## Hf7AlC2N2 (space group Pmm2, orthorhombic), biaxially strained by -1.5% in the (001) plane
LDA results
N(E) within ~0.4 eV of EF: 0.490 states/eV per atom

## InTi4NiSe8 (space group F-43m, cubic)
vdW-DF2 results
N(E) within ~0.4 eV of EF: 0.727 states/eV per atom
spin polarisation near the Fermi level: 59.99 %
largest single-site spin moment (m_max): 0.672 μ_B

## Sc2CoNiZn2 (space group Pmma, orthorhombic)
vdW-DF3-opt2 results
N(E) within ~0.4 eV of EF: 0.859 states/eV per atom

## Sr3Au2Fe2O5Se2 (space group I4/mmm, tetragonal)
r²SCAN+SOC results
N(E) within ~0.4 eV of EF: 0.184 states/eV per atom
largest single-site spin moment (m_max): 3.790 μ_B
maximum absolute m_orb over all atomic sites: 0.032 μ_B

## ordered Hf2Fe2CuRhAl0.5In1.5 (space group Fmm2, orthorhombic), biaxially strained by -1% in the (001) plane
HSE12s results
N(E) within ~0.4 eV of EF: 0.245 states/eV per atom
spin polarisation near the Fermi level: 11.68 %
largest single-site spin moment (m_max): 2.896 μ_B

## Pd10CdGaAs2 (space group Pmmm)
PBEsol results
N(E) within ~0.4 eV of EF: 0.335 states/eV per atom

## Mn2RuSn (space group F-43m, cubic), parallel spin configuration
OFR2 results
N(E) within ~0.4 eV of EF: 0.912 states/eV per atom
spin polarisation near the Fermi level: -27.27 %
largest single-site spin moment (m_max): 3.489 μ_B

## Hg3SnTe3S (space group Cm, monoclinic)
TASK results
N(E) within ~0.4 eV of EF: 0.235 states/eV per atom